Simulation summary

r2SCAN gives N on O's site in amorphous InGaZnO4 (at an O site originally bonded to Ga at 1.89 Å, Zn at 1.95 Å, In at 2.12 Å) (remark: a learned potential made the glass; not checked against measurements, and a related check on crystals missed; the RPA puts such levels lower in energy; one site in one model; includes a lasting rearrangement of the glass) an E<sub>CBM</sub> - E(-1/+1) of 0.72 eV.